Simulation summary

Crystal; Symmetry; System; Functional; Remark; Result; lab value
Nb; P63/mmc, No. 194; (10-10) surface, thickness t = 14.1 Å; r²SCAN+rVV10; -; computed band gap E_g 0.0 eV; bulk Nb (Im-3m): band gap = 0 eV (a metal, no gap)
KNbO3; Fd-3m; Rb substituting for K, 1 in 8; hybrid DFT (HSE06); -; "computed largest gap near E_F 4.634 eV; computed ε(lowest unoccupied) − ε(highest occupied) 4.634 eV"; -
MgPd8; I4/mmm, No. 139; -; PET-OMat-S (machine-learned potential); -; incompressibility 146 GPa; -
Pd3CuGa2; Ibam, No. 72; (010) surface, thickness t = 6.6 Å; DFT (r2SCAN); -; "mean NN distance 2.511 Å; distance between the top and bottom atomic planes of the slab 4.191 Å; shortest interatomic contact 2.487 Å"; -
MgSnZn2O4; Pmm2, No. 25; neutral tin vacancy, 32-site supercell; rev-vdW-DF2; doubtful; "total spin moment m_s of the cell 0.435 μ_B; maximum site-projected spin moment 0.062 μ_B"; -
Rh5Pt2; I4/mmm, No. 139; neutral rhodium vacancy (site 1 of 3), 35-site supercell; DFT-PBEsol; -; DOS near E_F (about ±0.4 eV) 1.440 states/eV per atom; -
HgGeSe; P3m1, No. 156; -; DFT-PBEsol; -; DOS near E_F (about ±0.4 eV) 0.241 states/eV per atom; -
Sr2Ta2O7; C2/m, No. 12; (110) surface, thickness t = 16.7 Å; HSE12s+SOC; -; CBM depth below vacuum 1.6 eV; -
Ni3V2O8; Cmce; -; SOGGA; doubtful: it includes the strain energy of another functional's geometry; formation enthalpy -1.6 eV per atom; -
AgSn4Sb5; I4/mmm, No. 139; (100) surface, thickness t = 8.5 Å; DFT (r2SCAN); -; DOS near E_F (about ±0.2 eV) 0.266 states/eV per atom; -
Fe2P2O7; P21/c, No. 14; -; DFT-PBEsol; -; maximum site-projected spin moment 3.469 μ_B; -
Ba3Pb5; Cmcm, No. 63; arsenic atom occupying a lead lattice site (11-fold site), on 1 of 20 sublattice sites; DFT (LDA); -; DOS near E_F (about ±0.4 eV) 0.485 states/eV per atom; -
ordered Mg0.5Zn0.5Al2O4; R3m, No. 160; -; hybrid DFT (HSE06); -; "computed largest gap near E_F 5.302 eV; computed ε(lowest unoccupied) − ε(highest occupied) 5.302 eV"; -
HfSc8Ge3N3; Cm, No. 8; middle pair; DFT-PBEsol; -; DOS near E_F (about ±0.4 eV) 0.663 states/eV per atom; -
Ti2MoGe6; C222, No. 21; (001) surface, thickness t = 6.7 Å; hybrid DFT (HSE06); -; E_vac − E_F 4.1 eV; -
ordered Ga0.25Al0.75P0.75Sb0.25; R3m, No. 160; -; SCAN; -; "computed largest gap near E_F 0.857 eV; computed ε(lowest unoccupied) − ε(highest occupied) 0.857 eV"; -